[RPBE on r2SCAN+rVV10 geometries] (001)-oriented polar orthorhombic Hf0.5Zr0.5O2 (space group Pca2_1) between short-circuited (110)-oriented tungsten electrodes, 8 cation planes thick, ordered alloy, bcc W strained to fit the film, abrupt single-domain model, polarization counted from cubic fluorite, with Ru in place of the metal of the electrode's first plane at its top interface, polarized away from the top interface (remark: not checked against measurements): modification-induced shift of the top electron barrier height relative to the unmodified interface = 0.37 eV